r2SCANh gives yttrium titanium tantalate (YTiTaO6) (Cm) a calculated smallest valence-to-conduction band separation at the same k-point of 5.04 eV, a calculated electronic band gap Eg with SOC included of 5.03 eV, a density of 5.94 g/cm^3 and a formation energy ΔEcp relative to the most competing phases of 23 meV/atom.